First-principles data

NbW2Mo4 (I4mm), (100) slab, 7.9 Å film | PET-OMat-S (machine-learned potential) | surface energy γ 3.37 J/m2
SrAgO2 (C2/m), (110) surface, 20.0 Å film | r²SCAN | surface energy γ 1.43 J/m2